{"formula": "Co at the Σ11 (113)[1-10] symmetric tilt grain boundary of fcc Rh", "case": "1 solute atom per 0.84 nm²", "xc": "r2SCAN", "remark": "only its sign was checked against measurements", "Rice-Wang change in work of separation per solute atom, solute at its most stable site on either fracture surface (negative if embrittling) [eV]": -0.14, "ΔW_sep (solute at its lowest-energy fracture-surface site) [J m-2]": -0.03}
{"formula": "B at the Σ11 (113)[1-10] symmetric tilt grain boundary in bcc Mo", "case": "one solute atom per 0.99 nm²", "xc": "r2SCAN", "remark": "only its sign was checked against measurements", "Rice-Wang embrittlement energy per solute atom, signed negative for embrittlers and positive for cohesion enhancers, solute not redistributed after cleavage [eV]": 0.83, "ΔW_sep (solute at its as-cleaved surface site) [J m-2]": 0.13}
{"formula": "platinum impurity at the CSL Σ3 (111)[1-10] symmetric tilt boundary in face-centred cubic copper", "case": "1 solute atom per 0.66 nm²", "xc": "PBEsol", "remark": "only its sign in r2SCAN was checked against measurements", "Rice-Wang change in work of separation per solute atom, solute at its most stable site on either fracture surface (negative if embrittling) [eV]": -0.13}
{"formula": "Ni atom at the [1-210]-axis symmetric tilt grain boundary on the (10-11) plane of hcp Ru", "case": "1 solute atom per 0.66 nm²", "xc": "PBEsol", "remark": "only its sign in r2SCAN was checked against measurements", "Rice-Wang change in work of separation per solute atom, solute at its most stable site on either fracture surface (negative if embrittling) [eV]": -0.21}
{"formula": "O-doped Σ7 (321)[-111] symmetric tilt grain boundary in fcc Ir", "case": "1 solute atom per 0.83 nm²", "xc": "PBEsol", "remark": "only its sign in r2SCAN was checked against measurements", "Rice-Wang embrittlement energy per solute atom, signed negative for embrittlers and positive for cohesion enhancers, solute not redistributed after cleavage [eV]": -2.19}
{"formula": "Σ5 (310)[001] symmetric tilt coincidence-site-lattice boundary in CsCl-type RuAl with Mn occupying the Al site", "case": "1 solute atom per 0.84 nm²", "xc": "r2SCAN", "remark": "not checked against measurements; the host has moments that may be an artifact", "Rice-Wang change in work of separation per solute atom, solute at its most stable site on either fracture surface (negative if embrittling) [eV]": -0.02, "ΔW_sep (solute at its lowest-energy fracture-surface site) [J m-2]": 0.00, "solute segregation energy to the free surface of RuAl, substitutional bulk reference, most favourable site on either fracture surface (negative favours segregation) [eV]": -0.19}
{"formula": "Mn substituting for Al at the (112)[1-10] symmetric tilt grain boundary in θ-CuAl2", "case": "one solute atom per 0.83 nm²", "xc": "PBEsol", "remark": "not checked against measurements; the fracture surfaces are metastable", "Rice-Wang embrittlement energy per solute atom, signed negative for embrittlers and positive for cohesion enhancers, solute not redistributed after cleavage [eV]": 0.85}
{"formula": "Au at the coincidence interface of Cu(111) with N-terminated TiN(111)", "case": "one solute atom per 0.66 nm², matched at 4:3 surface cells, rotated by 30°, TiN strained by -2.4% and -2.4%", "xc": "RPBE", "remark": "the same calculation in r2SCAN missed its lab check; an idealized interface, with no sites tried inside the TiN", "change in ideal work of separation per segregant atom, Rice-Wang thermodynamic model, segregant on the TiN fracture surface (negative if embrittling) [eV]": 1.35}